Computed values

Calculations on the band of the antisymmetric Ru-C stretch of C bonded to two C and four Ru (mixed with the antisymmetric Ru-C stretch of CH bonded to two C and two Ru; one mode per cell) at the reacting site after the step RuCp2 → C10H9Ru* + H* (RuCp2 dissociates at a C-H bond of a ring) on bare Ru(0001) (1.0 nm² cell) with DFT-PBEsol (remark: not checked against measurements; the product may have lower forms) yield an IR intensity per cell with the field normal to the surface of 4.3 km/mol.
With rev-vdW-DF2, we obtain for the band of the antisymmetric C-H stretch of CH3 bonded to N (the lower in wavenumber of 2 such; one mode per cell) at the reacting site after the step SiMe3(NMe2) → SiMe3* + NMe2* on bare monoclinic ZrO2(-111) (1.3 nm² cell) (remark: not checked against measurements; the product may have lower forms) an IR intensity per cell with the field normal to the surface of 15 km/mol.
Calculations on the band of the umbrella of CH3 bonded to C (mixed with the wag of CH2 bonded to C and N; one mode per cell) at the reacting site after the step Ge-H* + Hf(NEtMe)4 → Ge-NEtMe* + HfH(NEtMe)3 on H-terminated Ge(100)-(2×1) (one H per dimer atom) (1.3 nm² cell) with r2SCAN+rVV10 (remark: not checked against measurements; the product may have lower forms) yield an IR intensity per cell with the field normal to the surface of 10 km/mol.
Calculations on the band of the rock of CH3 bonded to Pt (mixed with the bend of CH bonded to two C and Pt; 5 modes per cell) at the reacting site after the step Pt(MeCp)Me3 → Pt(MeCp)Me2* + Me* on clean (111) surface of iridium (1.0 nm² cell) with DFT-PBEsol (remark: not checked against measurements; other bonds also changed, which the equation doesn't show; the product may have lower forms) yield an IR intensity per cell with the field normal to the surface of 12 km/mol.